Within harmonic transition-state theory on RPBE//rev-vdW-DF2, the reaction AlH(CH3)2Cl* → AlH(CH3)Cl* + CH3* on Al-terminated NiAl(100) (remark: the path may not begin at the reactant's pose; no saddle, as the path falls straight to the products) is found to have a log10(k_rev/s⁻¹) at 300 °C, per site at unit coverages of 6.0. An ordered monolayer of the carboxylic acid C7H6O2 (R-COOH → RCOO* + H*, R = phenyl, H* on a surface anion) on bare β-Ga2O3(010) (2.91 molecules per nm², 2 per cell) was studied in BEEF-vdW on rev-vdW-DF2 geometries (remark: this kind of calculation missed its lab check; such changes were mostly too negative), where its ΔΦ (vacuum level shift, no band bending) equals -2.18 eV. Within DFT-r2SCAN, an In atom (bonded to 6 O; 3.60 Å from the defect) at an O vacancy holding one H (charge -1; as H on metal; the missing O was bonded to 3 In; nearest metals In at 1.4 Å, In at 2.2 Å, In at 2.6 Å, In at 3.6 Å and Ga at 3.8 Å) in a-In–Ga–Zn–O with cation ratio In:Ga:Zn = 4:1:1 (remark: not checked against measurements; a learned potential made the glass; metals trap two of the electrons, and in HSE06 such forms are almost never as stable as charge +1; includes a lasting rearrangement of the glass; without the cell's charged background, about 0.2 eV higher per unit of positive charge; with the core hole its sign may differ) is found to have an In 1s binding energy shift in the initial-state approximation, relative to the In mean in the pristine film of -0.53 eV and an In 1s BE shift (initial state only, same atom, defective minus pristine) of -0.01 eV. Within DFT-HSE06, vanadium on the Al site in ordered Sc0.125Al0.875N (Cm, #8) (alloy with ordered site occupancy, 2a crystallographic site with 4 adjacent nitrogen atoms, 1.91 Å away on average) (remark: this method missed its lab check) is found to have a highest stable charge q of 2 e. An O atom (in O4Ru; bonded to Ru, and to N of the surface) of reacted RuO4 (split into O3Ru (on Ga and N) and O (on Ga)) on clean GaN(10-10) surface (surface concentration Γ = 1.01 nm⁻²) was studied in HSE06 ΔSCF on r²SCAN+rVV10 geometries (remark: not checked against measurements; other products may be lower; less sure, as electrons probably drifted into a level that the hole pulls down), where its O 1s XPS chemical shift referenced to the O atom bonded to Ru in the free RuO4 molecule equals -1.93 eV. A C atom (bonded to 2 H and 2 C; one of 2 alike) of intact adsorbed (benzene)(1,3-cyclohexadiene)ruthenium on W(110) (clean surface) (surface concentration Γ = 0.88 nm⁻²) was studied in r²SCAN+rVV10 (remark: partly dissociated, with a bond stretched by over 18%), where its length of the shortest carbon–hydrogen bond equals 1.09 Å, its max. C-H bond distance equals 1.10 Å, its smallest bonded C–C distance equals 1.51 Å, its maximum C–C bond length equals 1.53 Å and its height above the topmost non-hydrogen atom of the adsorbate-free surface equals 3.9 Å. The reaction O-SiCl3* + N2H4 → O-SiCl2(NHNH2)* + HCl (co-reactant's ligand exchange; following O-H* + SiCl4 → O-SiCl3* + HCl; the grafted Si is bonded to one O of the surface) on α-cristobalite SiO2(101) at a hydroxyl coverage of 4.9 nm⁻² (one OH per silanol Si) (1.63 nm² supercell) was studied in transition-state theory on HSE06-D3(BJ)//r²SCAN+rVV10 (remark: r2SCAN+rVV10 missed its lab check on barriers; a lower path may exist; the products lie above the transition state), where its log10 of the first-order rate constant in s⁻¹ for barrier crossing from the adsorbed state at 400 °C equals 7.9. Within HSE06 on r²SCAN geometries, an O atom (of a hydroxyl; neighbours Zn at 2.05 Å (which has 4 O), In at 2.16 Å (4 O); H at 0.968 Å; 0.97 Å from the defect) at interstitial H (charge -1; as a hydroxyl; nearest metals Zn at 2.4 Å, Zn at 2.5 Å, In at 2.6 Å, Ga at 2.9 Å and Ga at 3.3 Å) in a-In–Ga–Zn–O with cation ratio In:Ga:Zn = 2:3:1 (remark: such values missed their lab check; a learned potential made the glass; metals trap two of the electrons, and in HSE06 such forms are almost never as stable as charge +1; includes a lasting rearrangement of the glass) is found to have a C_Q(¹⁷O) of -6.14 MHz and an EFG tensor asymmetry of 0.39. The point defect Cl_{C} in cubic diamond (carbon) (total magnetic moment 1 μB for q = +2 and 2 μB for q = +1) was studied in HISS + one-dimensional multiphonon theory with HSE06 coupling (remark: the spin is unsure; the carrier changes its orbital on the way; such values missed their lab check badly, and real capture can be far faster), where its hole capture cross section by direct multiphonon emission at 300 K for the defect in charge state +1 equals 6.8e-23 cm². Within PBEsol on r²SCAN geometries, In_Zr in a-Cu50Zr50 (mean value over the sites sampled) (remark: not checked against measurements; a learned potential made the glass; only 1 site gave a value) is found to have a substitution energy with bulk In and bulk Zr as reference states of -0.29 eV. Within r²SCAN+rVV10, a single Sn adatom at a close-packed step of Rh(100) (remark: the program warned about an electronic state; the slab's magnetism may be an artefact) is found to have an E_step − E_terrace (adatom at the lower step edge) of -0.402 eV. Within RPBE, an isolated Au adatom on Al(111) under 3% biaxial tensile strain (remark: the same calculation in r2SCAN+rVV10 missed its lab check on metal adatoms) is found to have an adsorption energy relative to the free atom (negative = bound) of -3.007 eV. Within DFT-r2SCAN, an O atom (bonded to 2 Ga and 1 Zn; 3.81 Å from the defect) at interstitial H (charge -1; as a hydroxyl; nearest metals Ga at 2.3 Å, Zn at 2.5 Å, Ga at 2.7 Å, Zn at 2.8 Å and Ga at 2.9 Å) in amorphous oxide of Ga and Zn in the atomic ratio 2:1 (remark: not checked against measurements; a learned potential made the glass; metals trap two of the electrons; without the cell's charged background, about 0.2 eV higher per unit of positive charge; with the core hole its sign may differ) is found to have an O 1s binding energy shift in the initial-state approximation, relative to the O mean in the pristine film of -0.08 eV and an O 1s BE shift (initial state only, same atom, defective minus pristine) of 0.19 eV. Within rev-vdW-DF2, solid In2(tBu)4(C2H6NO)2 (C2H6NO has SMILES CN(C)[O-]) (molecular solid, P-1, 2 f.u. per primitive cell, assumed isostructural with the gallium analogue) (remark: the real compound may be bridged, and far less volatile) is found to have a dens. of 1.471 g/cm^3. Within r²SCAN-D4//ωB97X-D3(BJ), the gas-phase dissociative ionization e⁻ + Sc(NMe2)3 → Sc(NMe2)2 + NMe2⁺ (rearranged) + 2 e⁻ (remark: not checked against measurements) is found to have a thermodynamic threshold energy at 0 K of 9.49 eV. Within HSE06 on r²SCAN geometries, a Ga atom (bonded to 4 O; 3.13 Å from the defect) at interstitial H (charge +1; as a hydroxyl; nearest metals Ga at 2.4 Å, Ga at 2.4 Å, Ga at 2.7 Å, In at 3.1 Å and Ga at 3.1 Å) in amorphous In-Ga-Zn oxide (In:Ga:Zn = 1:4:1) (remark: such values missed their lab check; a learned potential made the glass; the sign means little, as η is near 1) is found to have a quadrupole interaction constant C_Q of the ⁷¹Ga nucleus of -12.7 MHz. Within LDA on r²SCAN+rVV10 geometries, an unsupported (110) nanosheet comprising 8 cationic layers of m-Hf0.5Zr0.5O2 (P21/c) (layered Hf/Zr ordering, 3 adsorbed NH3 per face, 38 Å² surface cell) (remark: not checked against measurements; some molecules are loosely bound and turn easily; sensitive to the arrangement of H) is found to have a vacuum-level difference ΔE_vac between the two sides (absolute value) of 0.04 eV. Within DFT-r2SCAN, the Be_{Ga}-V_{Ga} associate in gallium monoarsenide (M_tot = 3 μ_B at q = -1, M_tot = 2 μ_B at q = -2, metastable state at q = -1) (remark: the spin is unsure; the pair isn't bound at some charges; from an extrapolated curve; such values missed their lab check) is found to have a Franck–Condon energy EFC in final charge state -1, from the ground-state geometry of initial charge state -2 of 0.10 eV and a dimensionless Huang–Rhys coupling constant S for the defect relaxing in charge state -1 from its charge -2 geometry of 8.0. The ligand transfer F* + SOCl2 → Cl* + SOFCl, which hands Cl to a top Ga atom (originally bonded to 5 F) on fivefold site of GaF3(01-12) (2.01 nm² surface cell) was studied in rev-vdW-DF2//r²SCAN+rVV10 (remark: not checked against measurements; the ligand ends on another atom), where its net reaction energy including product desorption, relative to the separated reactants equals -0.22 eV and its product desorption energy equals 0.20 eV. Within DFT-r2SCAN, an O atom (bonded to 3 In and 1 Zn; 2.51 Å from the defect) at interstitial H (charge -1; as H on metal; nearest metals In at 1.9 Å, In at 2.0 Å, Zn at 2.7 Å, Ga at 2.9 Å and In at 3.4 Å) in a-In–Ga–Zn–O with cation ratio In:Ga:Zn = 3:1:1 (remark: not checked against measurements; a learned potential made the glass; usually not the lowest form at this charge; without the cell's charged background, about 0.2 eV higher per unit of positive charge; with the core hole its sign may differ) is found to have an O 1s binding energy shift in the initial-state approximation, relative to the O mean in the pristine film of -0.07 eV and an O 1s BE shift (initial state only, same atom, defective minus pristine) of -0.32 eV. Y on Ge's site in α-quartz GeO2 (P3121) (charge 0, spin 1/2, about C1 symmetry, nucleus: Ge with 4 O at 1.73 to 1.74 Å, 4.43 Å from the atom with the most spin) was studied in PBEsol on HSE06 geometries (remark: a lower, rearranged state exists), where its germanium-73 quadrupole coupling constant (QCC) equals 6.89 MHz and its spin density integrated over the atom's Voronoi cell equals 0.000 electrons. A C atom (bonded to H, O and 2 C) of intact adsorbed AlMe2(OiPr) on bare (0001) face of beta-Si3N4 (surface concentration Γ = 0.67 nm⁻²) was studied in HSE06 ΔSCF on r²SCAN+rVV10 geometries (remark: not checked against measurements; the surface is metastable, as it has a lower form; at best metastable, as a reacted form is lower), where its C 1s core-level shift with respect to C bound to H, O and 2 C in gas-phase dimethylaluminum isopropoxide equals 0.94 eV. Within DFT-r2SCAN, an O atom (bonded to 2 In and 2 Zn; 3.77 Å from the defect) at interstitial H (charge +1; as a hydroxyl; nearest metals Zn at 2.4 Å, Zn at 2.5 Å, Zn at 2.6 Å, In at 2.7 Å and Zn at 3.0 Å) in amorphous oxide of In and Zn in the atomic ratio 1:2 (remark: such values missed their lab check; a learned potential made the glass) is found to have a C_Q(¹⁷O) of -2.30 MHz and an EFG tensor asymmetry of 0.58. La,Cl-codoped polar orthorhombic ZrO2 (Pca2₁) with La on 6.25% of cation sites and Cl on 3.12% of anion sites (stress-free, single Zr30La2O62Cl2 special quasirandom structure, collective polarization reversal through the nonpolar tetragonal intermediate) was studied in DFT-r2SCAN (remark: not checked against measurements), where its switching barrier Eb equals 67.9 meV per formula unit, its energy of the switched state referenced to the as-built state, dopants staying on the same sites equals 28.6 meV per formula unit and its spontaneous polarisation along c, taken as half the switched charge equals 48.5 μC/cm2. Within DFT-HSE06, the Mg_{Ti}-Y_{Ti} associate in anatase titanium(IV) oxide (I4_1/amd, #141) (global-minimum configuration found for each charge state) (remark: the pair may not be bound; its two charges lie on unlike sites or axes; not checked against measurements) is found to have a charge-state transition level (−1/−3) referenced to the VBM of 1.50 eV, a pressure coefficient of the energy separation from the VBM up to the (-1/-3) level of -3 meV/GPa and a d[EC − ε(-1/-3)]/dP of 1 meV/GPa. an intermediate of the gas-phase oxidative addition Rh(Me-amd)(CO) + H2S → RhH(Me-amd)(SH)(CO) (singlet, with both the old and the new bonds; Me-amd: N,N'-dimethylacetamidinate) was studied in PBE0-D3(BJ)//ωB97X-D3(BJ) (remark: not checked against measurements), where its 298 K enthalpy referenced to the isolated reactants equals -113.4 kJ mol⁻¹. Within LAK with a full core hole on r²SCAN geometries, an O atom (neighbours Zn at 1.88 Å (which has 5 O), Zn at 1.90 Å (4 O), In at 2.05 Å (5 O)) in amorphous oxide of In and Zn in the atomic ratio 2:1 (defect-free, melt-quenched sample 8, broadened by 1 eV, energy scale aligned to the experimental peak of ZnO) (remark: not checked against measurements; a learned potential made the glass) is found to have an oxygen K-edge photoabsorption cross section at peak 1 of 5 of 0.65 Mb, an absolute height of the 2nd of 5 peaks in the oxygen K-edge absorption spectrum of 0.87 Mb, an O K-edge XANES peak cross-section (peak 3 of 5) of 0.61 Mb, an O K-edge absorption cross section at the 4th of 5 peaks of 0.37 Mb and an O K-edge absorption cross section at the 5th of 5 peaks of 0.38 Mb. Within PBEsol on HSE06 geometries, O on P's site next to O on P's site in zinc-blende InP (F-43m) (charge +1, spin 1/2, about Cs symmetry, nucleus: P with 4 In at 2.56 to 2.57 Å, 6.65 Å from the atom with the most spin, mean of 2 alike) (remark: this charge is never the stable one) is found to have a spin density integrated over the atom's Voronoi cell of 0.013 electrons. An N atom (bonded to H, and to O and 2 Hf of the surface) of intact adsorbed NH on HfO2(-111) (monoclinic, hydroxylated, 2.3 terminal OH nm⁻² + 2.3 bridging OH nm⁻²) (surface concentration Γ = 0.76 nm⁻²) was studied in r²SCAN ΔSCF on r²SCAN+rVV10 geometries (remark: not checked against measurements), where its N 1s XPS peak shift in binding energy, referenced to N with 3 bonded H neighbours in NH3 vapour equals -1.08 eV, its N 1s CLS in the initial-state approximation, relative to N bonded to 3 H in an isolated NH3 molecule equals 2.05 eV and its N 1s final-state shift (screening part only) vs. N bonded to 3 H in NH3(g) equals -3.13 eV. Within r²SCAN+rVV10, the reaction Si-H + H2S → Si-SH + H2 of one molecule with one Si-H bond in hydrogenated amorphous silicon, with 10% H (modelled as H12Si108) (at one 1.49 Å bond picked as typical, with the attacked Si bonded to 2 H and 2 Si, and the leaving H to 1 Si) (remark: this method missed its lab check on reaction energies; a learned potential made the glass; some cells of the glass have a lower form) is found to have a free energy change of the reaction at 25 °C with the by-product evolved as gas and every gaseous species at 1 bar of -0.45 eV, a free energy change of the reaction at 400 °C with the by-product evolved as gas and every gaseous species at 1 bar of -0.35 eV and a free energy change of the reaction at 900 °C with the by-product evolved as gas and every gaseous species at 1 bar of -0.25 eV. Within ωB97X-D3(BJ), the reactant complex (RC) for the ligand-exchange reaction CoCl2 + SiH2I2 → CoClI + SiH2ClI in the gas phase (spin quartet) is found to have a d(Co–Cl) for the bond broken by the reaction of 2.17 Å, a Mayer bond index of the Co-Cl bond that the reaction cleaves of 0.90, a d(Si–I) for the bond broken by the reaction of 2.43 Å, a Mayer bond index of the Si-I bond that the reaction cleaves of 1.08, a Co–I distance (bond formed in the reaction) of 2.79 Å and a Co-I Mayer bond order (bond formed by the reaction) of 0.37. Within RPBE//rev-vdW-DF2, the reaction Al(N(CH3)2)2(Cp)* → Al(N(CH3)2)(Cp)* + N(CH3)2* on Al/Ru-terminated RuAl(110) (remark: an adsorbate's ring lies on the surface, and has nearly left its metal) is found to have an intrinsic activation energy of the surface step, from the adsorbed reactant of 1.17 eV.